First-principles data

Co2Zr2TiHfSi4 (space group C222) | r2SCAN | magnetic moment: 0.32 Bohr magnetons per atom
Pt2Si3 (space group P6_3/mmc), Rh_Si center (6-fold site), on 1 of 18 sublattice sites | MN15-L | density of states N(E) averaged over approximately E_F ± 0.4 eV: 0.291 states/eV per atom
ZnNi8Ir2 (space group C2/m), (001) facet, 10.9 Å thick | HSE06 | density of states N(E) averaged over approximately E_F ± 0.2 eV: 0.251 states/eV per atom | spin polarisation near the Fermi level: -7.74 % | maximum spin magnetic moment on a single atom: 1.112 μ_B
NbSmNaKO5 (space group P4/nmm) | PBEsol | lattice parameter a: 5.646 Å | c lattice constant: 8.241 Å | ρ_calc: 4.871 g/cm^3 | mean nearest-neighbor separation: 2.113 Å | smallest interatomic separation: 1.845 Å
RuTa3 (space group Fm-3m), Ag_Ru center, on 1 of 8 sublattice sites | PBEsol | density of states N(E) averaged over approximately E_F ± 0.4 eV: 0.647 states/eV per atom
Al2GaAs3 (space group Cmc2_1), (110) facet, 12.0 Å thick | PBEsol | IP: 5.31 eV
In4Sb3Se (space group I-42m), neutral In-on-Sb antisite (site 1 of 2), 32-atom cell | r2SCAN | average displacement of first-nearest-neighbor atoms away from the defect site: -0.092 Å | greatest distance moved by any host atom: 0.092 Å
Al2In2BAs5 (space group R3m), (11-20) facet, 6.0 Å thick | HISS | conduction band minimum below the vacuum level: 4.37 eV